{"compound": "ordered Mg0.5Zn0.5O", "space_group": "Cm, No. 8", "system": "In dopant on a Zn site, biaxially strained by -1.5% in the (10-10) plane ({211} in cubic notation), substituted fraction 1/9", "method": "SevenNet-l3i5 (machine-learned potential)", "substitution energy [eV]": 0.82}
{"compound": "Cd6S5Se", "space_group": "P-3m1", "system": "As substituting for S (site 2 of 3), 1 in 15", "method": "DFT (PBEsol)", "substitution energy [eV]": 1.96}
{"compound": "titanium (Ti)", "space_group": "Fm-3m, No. 225", "system": "substitutional Zn dopant, sublattice concentration 1/27", "method": "DFT (PBE)", "substitution energy [eV]": -0.51}
{"compound": "Nb2WMoS8", "space_group": "P-6m2", "system": "Sb substituting for S (site 1 of 4), 1 in 24", "method": "PET-OMAD-S (machine-learned potential)", "remark": "doubtful: it includes the strain energy of another functional's geometry", "substitution energy [eV]": 2.08}